| crystal | symmetry | case | theory | remark | result |
|---|---|---|---|---|---|
| Ta$_{4}$W$_{2}$Mo$_{3}$ | P$\bar{3}$m1, No. 164 | (10$\bar{1}$0)-oriented surface, 11.7 Å thick film | HSE | - | density of states within about 0.2 eV of the Fermi level 0.627 states/eV per atom |
| Mg$_{2}$TaPd$_{9}$ | P4/mmm, No. 123 | In at the Mg position, 1 in every 8 substituted | r²SCAN | - | substitution energy -0.17 eV |
| NbMo$_{6}$ | R$\bar{3}$m, No. 166 | (0001)-oriented surface, 12.7 Å thick film | SCAN+rVV10 | - | computed band gap 0.00 eV |
| Cd$_{3}$Hg$_{2}$Se$_{2}$S$_{3}$ | Imm2, No. 44 | - | PET-MAD-S 1.6 (machine-learned potential) | - | transverse speed of sound in a polycrystal 1.518 km/s; elastic Debye temperature 170.0 K |
| Sc$_{5}$HfCu$_{4}$ | P4/mmm, No. 123 | Ta at the Hf position, 1 in every 4 substituted | GGA-PBEsol | - | density of states within about 0.4 eV of the Fermi level 0.913 states/eV per atom |
| HfTi2VO8 | Immm | (001) surface, 9.9 Å film | SevenNet-l3i5 (machine-learned potential) | - | surface energy 0.72 J/m² |
| Zr2MoCu | Fm-3m | neutral Mo vacancy, 32-atom cell | HSEsol | - | density of states within about 0.4 eV of the Fermi level 0.633 states/eV per atom |
| Sn$_{5}$PbO$_{8}$ | P2/m, No. 10 | - | SevenNet-0 (machine-learned potential) | doubtful: it relaxed to a cell whose proportions differ from the given one's by over 8% | volume 16.8 Å³ per atom |
| BaNi$_{3}$ | P6$_{3}$/mmc, No. 194 | (10$\bar{1}$0)-oriented surface, 10.6 Å thick film | r²SCAN | - | mean distance to the nearest neighbour 2.458 Å; distance between the film's outermost nuclei 9.533 Å; shortest distance between two atoms 2.289 Å |
| Mn$_{3}$Fe | P6$_{3}$/mmc, No. 194 | - | MS1 | - | density of states within about 0.2 eV of the Fermi level 1.213 states/eV per atom |
| Pd2In3 | P-3m1 | Li substituting for In (6-fold site), 1 in 18 | GGA-PBEsol | doubtful | density of states within about 0.4 eV of the Fermi level 0.283 states/eV per atom |
| Rh$_{3}$CuAl$_{2}$ | P4/mmm, No. 123 | Ga at the Al position, 1 in every 8 substituted | HSE | - | substitution energy 0.80 eV |
| HgTl | Pm$\bar{3}$m, No. 221 | (110)-oriented surface, 8.0 Å thick film | SG4 | - | density of states within about 0.2 eV of the Fermi level 0.478 states/eV per atom |
| L12 VPd$_{3}$ | - | La at the vanadium position, 1 in every 8 substituted | optB88-vdW | doubtful | net spin moment of the cell 9.071 μB |
| Ir$_{3}$Rh$_{5}$ | P4/mmm, No. 123 | - | MACE-MPA-0 (machine-learned potential) | without LO-TO splitting | highest zone-center phonon frequency 210 cm⁻¹ |
| CoRuAg$_{3}$Cu$_{3}$ | P2/m, No. 10 | - | vdW-DF2 | doubtful: it includes the strain energy of another functional's geometry | energy of mixing from Co2Ag3Cu3 and Ru2Ag3Cu3 in the R-3m structure 0.850 meV/atom |